MgYFe4 (F-43m); PBEsol; mean atomic volume: 14.1 Å3/atom
CuRh3Al4 (Im-3m); r2SCAN; mean atomic volume: 13.2 Å3/atom
NbZr2 (No. 191); SOGGA; DOS within ~0.2 eV of EF: 1.253 states/eV per atom; Fermi-surface average of vF: 3.331 10⁵ m/s
Co7Al (No. 225); r2SCAN; net magnetic moment μ: 1.46 μ_B/atom
CsTcF6 (No. 225); r2SCAN; lowest ω_opt(Γ) (< 0 if imaginary): -28.79 cm-1
ordered Mg0.25Cd0.25Zn0.5Te (No. 160); PBEsol; mean atomic volume: 30.8 Å3/atom
Pb5Si3 (No. 8); r2SCAN; ⟨d⟩ from the Pb site to its 4 NNs: 2.811 angstrom
NaSbSe3 (No. 12), on the lattice of NaPSe3; r2SCAN; calculated min. direct gap: 0.945 eV